Task: estimate the r²SCAN result for the monoclinic AuCu₂In₄(100) surface (space group C2/m, monoclinic) (thickness t = 3.6 Å).
Answer: surface energy per unit area 0.89 J/m²

Task: estimate the r²SCAN+D3(BJ)-ATM result for a neutral V_Al center (next to 4 S) in orthorhombic AlPS₂Se₂ (space group P222, orthorhombic) (24-atom supercell, referenced to the pure elements) (remark: doubtful: it includes the strain energy of another functional's geometry).
Answer: formation energy 5.29 eV

Q: What does WC give for the trigonal SrSn₂Se₃(101̄0) surface (space group P3̄m1, trigonal) (thickness t = 3.7 Å) (remark: doubtful: it includes the strain energy of another functional's geometry)?
A: The surface energy per unit area is 0.45 J/m².

Task: estimate the PBEsol result for the (001) surface of CaLaSe2 (space group I41/amd) (11.9 Å film).
Answer: surface energy per unit area 0.50 J/m²

Task: estimate the PET-OMat-S (machine-learned potential) result for trigonal FeCo₈Ni₃ (space group P3̄1m, trigonal).
Answer: lowest optical phonon frequency at Γ (imaginary shown as negative) 98.44 1/cm

Q: What does r²SCAN give for Ir5Co (space group P2/m)?
A: The a is 3.803 angstrom, the lattice parameter b is 3.786 angstrom, the lattice parameter c is 6.009 angstrom, the crystallographic density D_x is 20.64 g/cm^3, the mean nearest-neighbour distance is 2.664 angstrom and the avg. distance from Co to its 12 NNs is 2.677 angstrom.

Q: What does r²SCAN give for a neutral Zr_Mg center in cubic MgZr₃O (space group Pm3̄m, cubic) (cell size N_atoms = 35)?
A: The average outward displacement of the defect's nearest neighbors is -0.023 angstrom and the maximum atomic displacement in the host lattice is 0.032 angstrom.

Task: estimate the HSE06 result for cubic AcOH (space group F4̄3m, cubic).
Answer: a 5.881 angstrom, crystallographic density D_x 7.970 g/cm^3, mean nearest-neighbour distance 2.546 angstrom and separation of the closest pair of atoms 2.546 angstrom